- Li₂PbGeSe₄ (100) surface in I4̄2m, tetragonal, d_slab = 10.3 Å: DFT-r2SCAN surface formation energy 0.36 J/m^2
- Pd₃ZnIn₂ (101) surface in P4/mmm, tetragonal, d_slab = 9.0 Å: PET-MAD-S 1.6 (machine-learned potential) surface formation energy 1.29 J/m^2
- Ca₂In₂Bi₃ (001) surface in C2/m, monoclinic, d_slab = 10.5 Å: HSE03 (remark: doubtful: it includes the strain energy of another functional's geometry) surface formation energy 0.44 J/m^2
- Cu₈Si (100) surface in I4/mmm, tetragonal, d_slab = 11.3 Å: DFT-PBEsol surface formation energy 1.83 J/m^2